First-principles data

[r2SCAN] IrPS (Pca2₁, orthorhombic), temperature: 300: lattice thermal conductivity in its best direction at 300 K by the Boltzmann equation in r2SCAN = 55.15 W/(m K), lattice thermal conductivity in its worst direction at 300 K by the Boltzmann equation in r2SCAN = 45.90 W/(m K), ratio of the best direction's lattice thermal conductivity to the worst's at 300 K by the Boltzmann equation in r2SCAN = 1.20, mean lattice thermal conductivity with one isotope of each element at 300 K by the Boltzmann equation in r2SCAN = 52.45 W/(m K), mean width of the phonons, as a share of their frequency, at 300 K by the Boltzmann equation in r2SCAN = 0.2 %, share of the lattice thermal conductivity that is tunnelling between modes at 300 K by the Boltzmann equation in r2SCAN = 0.0 %
[r2SCAN+rVV10] AgCsTe₂Zn (P2₁/c, monoclinic), temperature: 300: lattice thermal conductivity in its best direction at 300 K by the Boltzmann equation in r2SCAN = 0.53 W/(m K), mean lattice thermal conductivity with one isotope of each element at 300 K by the Boltzmann equation in r2SCAN = 0.47 W/(m K), share of the heat-carrying phonons' scattering that is by four-phonon collisions at 300 K by the Boltzmann equation in r2SCAN = 20 %, free path beyond which half of the heat is carried at 300 K by the Boltzmann equation in r2SCAN = 19.0 nm
[r2SCAN] normal spinel Mg₂O₄Ti, temperature: 300: lattice thermal conductivity in its best direction at 300 K by the Boltzmann equation in r2SCAN = 28.19 W/(m K), mean lattice thermal conductivity with one isotope of each element at 300 K by the Boltzmann equation in r2SCAN = 28.84 W/(m K), share of the heat-carrying phonons' scattering that is by four-phonon collisions at 300 K by the Boltzmann equation in r2SCAN = 4 %, free path beyond which half of the heat is carried at 300 K by the Boltzmann equation in r2SCAN = 66.7 nm
[r2SCAN] K₄MgO₄Zn (Pban, orthorhombic), temperature: 300: lattice thermal conductivity in its best direction at 300 K by the Boltzmann equation in r2SCAN = 2.39 W/(m K), mean lattice thermal conductivity with one isotope of each element at 300 K by the Boltzmann equation in r2SCAN = 1.65 W/(m K), share of the heat-carrying phonons' scattering that is by four-phonon collisions at 300 K by the Boltzmann equation in r2SCAN = 18 %, free path beyond which half of the heat is carried at 300 K by the Boltzmann equation in r2SCAN = 2.7 nm
[r2SCAN] Rb2GeS3 (C2/m), temperature: 300: lattice thermal conductivity in its best direction at 300 K by the Boltzmann equation in r2SCAN = 0.62 W/(m K), lattice thermal conductivity in its worst direction at 300 K by the Boltzmann equation in r2SCAN = 0.42 W/(m K), ratio of the best direction's lattice thermal conductivity to the worst's at 300 K by the Boltzmann equation in r2SCAN = 1.49, mean lattice thermal conductivity with one isotope of each element at 300 K by the Boltzmann equation in r2SCAN = 0.54 W/(m K), mean width of the phonons, as a share of their frequency, in r2SCAN at 300 K = 7.0 %, share of the lattice thermal conductivity that is tunnelling between modes in r2SCAN at 300 K = 27 %
[r2SCAN] Ga₂Te₅Zn₂ (Imm2, orthorhombic), temperature: 300, grain: 50: lattice thermal conductivity in its best direction at 300 K by the Boltzmann equation in r2SCAN = 6.95 W/(m K), lattice thermal conductivity in its worst direction at 300 K by the Boltzmann equation in r2SCAN = 2.90 W/(m K), ratio of the best direction's lattice thermal conductivity to the worst's at 300 K by the Boltzmann equation in r2SCAN = 2.39, mean lattice thermal conductivity with one isotope of each element at 300 K by the Boltzmann equation in r2SCAN = 4.52 W/(m K), mean width of the phonons, as a share of their frequency, at 300 K by the Boltzmann equation in r2SCAN = 1.1 %, free path beyond which half of the heat is carried at 300 K by the Boltzmann equation in r2SCAN = 46.5 nm
[r2SCAN] Hg₂O₈Pt₃ (R3̄m, rhombohedral), temperature: 300: lattice thermal conductivity in its best direction at 300 K by the Boltzmann equation in r2SCAN = 11.73 W/(m K), mean lattice thermal conductivity with one isotope of each element at 300 K by the Boltzmann equation in r2SCAN = 9.30 W/(m K), share of the heat-carrying phonons' scattering that is by four-phonon collisions at 300 K by the Boltzmann equation in r2SCAN = 7 %, free path beyond which half of the heat is carried at 300 K by the Boltzmann equation in r2SCAN = 25.9 nm
[r2SCAN] B₄Nb₃O₁₆V (P4̄m2, tetragonal), temperature: 300, grain: 20: lattice thermal conductivity in its best direction at 300 K by the Boltzmann equation in r2SCAN = 29.02 W/(m K), mean lattice thermal conductivity with one isotope of each element at 300 K by the Boltzmann equation in r2SCAN = 25.03 W/(m K), share of the heat-carrying phonons' scattering that is by four-phonon collisions at 300 K by the Boltzmann equation in r2SCAN = 3 %, free path beyond which half of the heat is carried at 300 K by the Boltzmann equation in r2SCAN = 75.7 nm
[r2SCAN] O₃SrTi (Ima2, orthorhombic), temperature: 300, grain: 20: lattice thermal conductivity in its best direction at 300 K by the Boltzmann equation in r2SCAN = 6.17 W/(m K), lattice thermal conductivity in its worst direction at 300 K by the Boltzmann equation in r2SCAN = 5.03 W/(m K), ratio of the best direction's lattice thermal conductivity to the worst's at 300 K by the Boltzmann equation in r2SCAN = 1.23, mean lattice thermal conductivity with one isotope of each element at 300 K by the Boltzmann equation in r2SCAN = 5.45 W/(m K), mean width of the phonons, as a share of their frequency, at 300 K by the Boltzmann equation in r2SCAN = 4.7 %, share of the lattice thermal conductivity that is tunnelling between modes at 300 K by the Boltzmann equation in r2SCAN = 20 %
[r2SCAN+rVV10] Br₄CMgY₂ (P3̄m1, trigonal), temperature: 300: lattice thermal conductivity in its best direction at 300 K by the Boltzmann equation in r2SCAN = 7.85 W/(m K), mean lattice thermal conductivity with one isotope of each element at 300 K by the Boltzmann equation in r2SCAN = 5.49 W/(m K), share of the heat-carrying phonons' scattering that is by four-phonon collisions at 300 K by the Boltzmann equation in r2SCAN = 7 %, free path beyond which half of the heat is carried at 300 K by the Boltzmann equation in r2SCAN = 23.5 nm
[r2SCAN] B₃BeKN₄ (P6̄m2, hexagonal), temperature: 300: lattice thermal conductivity in its best direction at 300 K by the Boltzmann equation in r2SCAN = 26.42 W/(m K), mean lattice thermal conductivity with one isotope of each element at 300 K by the Boltzmann equation in r2SCAN = 20.21 W/(m K), share of the heat-carrying phonons' scattering that is by four-phonon collisions at 300 K by the Boltzmann equation in r2SCAN = 16 %, free path beyond which half of the heat is carried at 300 K by the Boltzmann equation in r2SCAN = 19.8 nm
[r2SCAN] ClRhS (F4̄3m, cubic), temperature: 300: lattice thermal conductivity in its best direction at 300 K by the Boltzmann equation in r2SCAN = 11.36 W/(m K), lattice thermal conductivity in its worst direction at 300 K by the Boltzmann equation in r2SCAN = 11.36 W/(m K), ratio of the best direction's lattice thermal conductivity to the worst's at 300 K by the Boltzmann equation in r2SCAN = 1.00, mean lattice thermal conductivity with one isotope of each element at 300 K by the Boltzmann equation in r2SCAN = 11.45 W/(m K), mean width of the phonons, as a share of their frequency, at 300 K by the Boltzmann equation in r2SCAN = 0.7 %, share of the lattice thermal conductivity that is tunnelling between modes at 300 K by the Boltzmann equation in r2SCAN = 2 %
[r2SCAN] BiRhTe (P2₁3, cubic), temperature: 300, grain: 50: lattice thermal conductivity in its best direction at 300 K by the Boltzmann equation in r2SCAN = 9.68 W/(m K), lattice thermal conductivity in its worst direction at 300 K by the Boltzmann equation in r2SCAN = 9.68 W/(m K), ratio of the best direction's lattice thermal conductivity to the worst's at 300 K by the Boltzmann equation in r2SCAN = 1.00, mean lattice thermal conductivity with one isotope of each element at 300 K by the Boltzmann equation in r2SCAN = 9.81 W/(m K), mean width of the phonons, as a share of their frequency, at 300 K by the Boltzmann equation in r2SCAN = 0.4 %, free path beyond which half of the heat is carried at 300 K by the Boltzmann equation in r2SCAN = 121.6 nm
[r2SCAN] Nd₂O₈PV (Pc, monoclinic), temperature: 300: lattice thermal conductivity in its best direction at 300 K by the Boltzmann equation in r2SCAN = 2.65 W/(m K), mean lattice thermal conductivity with one isotope of each element at 300 K by the Boltzmann equation in r2SCAN = 2.31 W/(m K), share of the heat-carrying phonons' scattering that is by four-phonon collisions at 300 K by the Boltzmann equation in r2SCAN = 8 %, free path beyond which half of the heat is carried at 300 K by the Boltzmann equation in r2SCAN = 20.7 nm, lattice thermal conductivity along a at 300 K by the Boltzmann equation in r2SCAN = 2.11 W/(m K), lattice thermal conductivity along b at 300 K by the Boltzmann equation in r2SCAN = 2.15 W/(m K)
[r2SCAN] tetragonal O₄SmV (I4₁/amd, tetragonal), temperature: 300: lattice thermal conductivity in its best direction at 300 K by the Boltzmann equation in r2SCAN = 10.41 W/(m K), mean lattice thermal conductivity with one isotope of each element at 300 K by the Boltzmann equation in r2SCAN = 9.01 W/(m K), share of the heat-carrying phonons' scattering that is by four-phonon collisions at 300 K by the Boltzmann equation in r2SCAN = 7 %, free path beyond which half of the heat is carried at 300 K by the Boltzmann equation in r2SCAN = 43.5 nm, lattice thermal conductivity along a at 300 K by the Boltzmann equation in r2SCAN = 8.17 W/(m K), lattice thermal conductivity along b at 300 K by the Boltzmann equation in r2SCAN = 8.17 W/(m K)
[r2SCAN] CaINZn (Cmcm, orthorhombic), temperature: 300: lattice thermal conductivity in its best direction at 300 K by the Boltzmann equation in r2SCAN = 11.17 W/(m K), lattice thermal conductivity in r2SCAN at 300 K in the worst direction = 2.07 W/(m K), ratio of the lattice thermal conductivity in r2SCAN at 300 K in the best direction to that in the worst = 5.4, mean lattice thermal conductivity with one isotope of each element at 300 K by the Boltzmann equation in r2SCAN = 6.52 W/(m K), mean width of the phonons, as a share of their frequency, in r2SCAN at 300 K = 1.5 %, share of the lattice thermal conductivity that is tunnelling between modes at 300 K by the Boltzmann equation in r2SCAN = 2 %
[r2SCAN] BrClLa₂O₂ (P4mm, tetragonal): lattice thermal conductivity in its best direction at 300 K by the Boltzmann equation in r2SCAN = 5.45 W/(m K), free path beyond which half of the heat is carried at 300 K by the Boltzmann equation in r2SCAN = 14.3 nm, mean lattice thermal conductivity with one isotope of each element at 300 K by the Boltzmann equation in r2SCAN = 4.06 W/(m K), share of the heat-carrying phonons' scattering that is by four-phonon collisions at 300 K by the Boltzmann equation in r2SCAN = 8 %
[r2SCAN] CaS₄Sc₂ (C2/m, monoclinic), temperature: 300: lattice thermal conductivity in its best direction at 300 K by the Boltzmann equation in r2SCAN = 6.86 W/(m K), mean lattice thermal conductivity with one isotope of each element at 300 K by the Boltzmann equation in r2SCAN = 4.54 W/(m K), share of the heat-carrying phonons' scattering that is by four-phonon collisions at 300 K by the Boltzmann equation in r2SCAN = 5 %, free path beyond which half of the heat is carried at 300 K by the Boltzmann equation in r2SCAN = 22.7 nm
[r2SCAN] C₃Ca₃CoN₃ (P6₃/m, hexagonal), temperature: 300: lattice thermal conductivity in its best direction at 300 K by the Boltzmann equation in r2SCAN = 3.03 W/(m K), lattice thermal conductivity in its worst direction at 300 K by the Boltzmann equation in r2SCAN = 1.53 W/(m K), ratio of the best direction's lattice thermal conductivity to the worst's at 300 K by the Boltzmann equation in r2SCAN = 1.99, mean lattice thermal conductivity with one isotope of each element at 300 K by the Boltzmann equation in r2SCAN = 2.04 W/(m K), mean width of the phonons, as a share of their frequency, in r2SCAN at 300 K = 4.5 %, share of the lattice thermal conductivity that is tunnelling between modes in r2SCAN at 300 K = 19 %
[r2SCAN] ErInO₃ (P6₃cm, hexagonal): lattice thermal conductivity in its best direction at 300 K by the Boltzmann equation in r2SCAN = 11.58 W/(m K), free path beyond which half of the heat is carried at 300 K by the Boltzmann equation in r2SCAN = 127.5 nm, mean lattice thermal conductivity with one isotope of each element at 300 K by the Boltzmann equation in r2SCAN = 10.63 W/(m K), share of the heat-carrying phonons' scattering that is by four-phonon collisions at 300 K by the Boltzmann equation in r2SCAN = 4 %
[r2SCAN] AlLuO₃ (Pnma, orthorhombic), temperature: 300: lattice thermal conductivity in its best direction at 300 K by the Boltzmann equation in r2SCAN = 11.83 W/(m K), mean lattice thermal conductivity with one isotope of each element at 300 K by the Boltzmann equation in r2SCAN = 11.23 W/(m K), share of the heat-carrying phonons' scattering that is by four-phonon collisions at 300 K by the Boltzmann equation in r2SCAN = 5 %, free path beyond which half of the heat is carried at 300 K by the Boltzmann equation in r2SCAN = 93.0 nm
[r2SCAN] Cu2ZnSiS4 (Pmn21), temperature: 300: lattice thermal conductivity in its best direction at 300 K by the Boltzmann equation in r2SCAN = 8.69 W/(m K), mean lattice thermal conductivity with one isotope of each element at 300 K by the Boltzmann equation in r2SCAN = 7.81 W/(m K), share of the heat-carrying phonons' scattering that is by four-phonon collisions at 300 K by the Boltzmann equation in r2SCAN = 13 %, free path beyond which half of the heat is carried at 300 K by the Boltzmann equation in r2SCAN = 194.2 nm
[r2SCAN] BaO₅Te₂ (P2/c, monoclinic), temperature: 300: lattice thermal conductivity in its best direction at 300 K by the Boltzmann equation in r2SCAN = 2.86 W/(m K), mean lattice thermal conductivity with one isotope of each element at 300 K by the Boltzmann equation in r2SCAN = 1.95 W/(m K), share of the heat-carrying phonons' scattering that is by four-phonon collisions at 300 K by the Boltzmann equation in r2SCAN = 10 %, free path beyond which half of the heat is carried at 300 K by the Boltzmann equation in r2SCAN = 11.4 nm
[r2SCAN] β-O₂Pt (Pnnm, orthorhombic), temperature: 300, grain: 20: lattice thermal conductivity in its best direction at 300 K by the Boltzmann equation in r2SCAN = 192.30 W/(m K), mean lattice thermal conductivity with one isotope of each element at 300 K by the Boltzmann equation in r2SCAN = 129.36 W/(m K), share of the heat-carrying phonons' scattering that is by four-phonon collisions at 300 K by the Boltzmann equation in r2SCAN = 3 %, free path beyond which half of the heat is carried at 300 K by the Boltzmann equation in r2SCAN = 154.4 nm
[r2SCAN] Ra2TiO4 (C2/m), temperature: 300: lattice thermal conductivity in its best direction at 300 K by the Boltzmann equation in r2SCAN = 1.57 W/(m K), lattice thermal conductivity in its worst direction at 300 K by the Boltzmann equation in r2SCAN = 1.15 W/(m K), ratio of the best direction's lattice thermal conductivity to the worst's at 300 K by the Boltzmann equation in r2SCAN = 1.36, mean lattice thermal conductivity with one isotope of each element at 300 K by the Boltzmann equation in r2SCAN = 1.31 W/(m K), mean width of the phonons, as a share of their frequency, in r2SCAN at 300 K = 4.9 %, share of the lattice thermal conductivity that is tunnelling between modes in r2SCAN at 300 K = 20 %
[r2SCAN] CaCdF4 (R-3m), temperature: 300: lattice thermal conductivity in its best direction at 300 K by the Boltzmann equation in r2SCAN = 4.04 W/(m K), lattice thermal conductivity in r2SCAN at 300 K in the worst direction = 3.49 W/(m K), ratio of the lattice thermal conductivity in r2SCAN at 300 K in the best direction to that in the worst = 1.2, mean lattice thermal conductivity with one isotope of each element at 300 K by the Boltzmann equation in r2SCAN = 3.87 W/(m K), mean width of the phonons, as a share of their frequency, at 300 K by the Boltzmann equation in r2SCAN = 5.0 %, free path beyond which half of the heat is carried at 300 K by the Boltzmann equation in r2SCAN = 4.8 nm
[r2SCAN] SrBiO2I (Cmcm), temperature: 300: lattice thermal conductivity in its best direction at 300 K by the Boltzmann equation in r2SCAN = 5.15 W/(m K), mean lattice thermal conductivity with one isotope of each element at 300 K by the Boltzmann equation in r2SCAN = 3.23 W/(m K), share of the heat-carrying phonons' scattering that is by four-phonon collisions at 300 K by the Boltzmann equation in r2SCAN = 12 %, free path beyond which half of the heat is carried at 300 K by the Boltzmann equation in r2SCAN = 17.3 nm
[r2SCAN] Cl₆K₄Mg (R3̄c, rhombohedral), temperature: 300: lattice thermal conductivity in its best direction at 300 K by the Boltzmann equation in r2SCAN = 0.80 W/(m K), mean lattice thermal conductivity with one isotope of each element at 300 K by the Boltzmann equation in r2SCAN = 0.65 W/(m K), share of the heat-carrying phonons' scattering that is by four-phonon collisions at 300 K by the Boltzmann equation in r2SCAN = 14 %, free path beyond which half of the heat is carried at 300 K by the Boltzmann equation in r2SCAN = 6.5 nm
[r2SCAN] BeCO₃ (Ama2, orthorhombic), temperature: 300: lattice thermal conductivity in its best direction at 300 K by the Boltzmann equation in r2SCAN = 5.15 W/(m K), lattice thermal conductivity in r2SCAN at 300 K in the worst direction = 4.02 W/(m K), ratio of the lattice thermal conductivity in r2SCAN at 300 K in the best direction to that in the worst = 1.3, mean lattice thermal conductivity with one isotope of each element at 300 K by the Boltzmann equation in r2SCAN = 4.44 W/(m K), mean width of the phonons, as a share of their frequency, at 300 K by the Boltzmann equation in r2SCAN = 6.9 %, free path beyond which half of the heat is carried at 300 K by the Boltzmann equation in r2SCAN = 5.3 nm
[r2SCAN] KLiO₂Zn (Pnma, orthorhombic), temperature: 300: lattice thermal conductivity in its best direction at 300 K by the Boltzmann equation in r2SCAN = 4.06 W/(m K), mean lattice thermal conductivity with one isotope of each element at 300 K by the Boltzmann equation in r2SCAN = 2.52 W/(m K), share of the heat-carrying phonons' scattering that is by four-phonon collisions at 300 K by the Boltzmann equation in r2SCAN = 12 %, free path beyond which half of the heat is carried at 300 K by the Boltzmann equation in r2SCAN = 6.1 nm
[r2SCAN] huntite C₄CaMg₃O₁₂: lattice thermal conductivity in its best direction at 300 K by the Boltzmann equation in r2SCAN = 3.91 W/(m K), free path beyond which half of the heat is carried at 300 K by the Boltzmann equation in r2SCAN = 6.1 nm, mean lattice thermal conductivity with one isotope of each element at 300 K by the Boltzmann equation in r2SCAN = 3.48 W/(m K), share of the heat-carrying phonons' scattering that is by four-phonon collisions at 300 K by the Boltzmann equation in r2SCAN = 36 %
[r2SCAN] PRhS (P2₁3, cubic), temperature: 300: lattice thermal conductivity in its best direction at 300 K by the Boltzmann equation in r2SCAN = 42.48 W/(m K), lattice thermal conductivity in its worst direction at 300 K by the Boltzmann equation in r2SCAN = 42.48 W/(m K), ratio of the best direction's lattice thermal conductivity to the worst's at 300 K by the Boltzmann equation in r2SCAN = 1.00, mean lattice thermal conductivity with one isotope of each element at 300 K by the Boltzmann equation in r2SCAN = 43.22 W/(m K), mean width of the phonons, as a share of their frequency, at 300 K by the Boltzmann equation in r2SCAN = 0.2 %, share of the lattice thermal conductivity that is tunnelling between modes at 300 K by the Boltzmann equation in r2SCAN = 0.0 %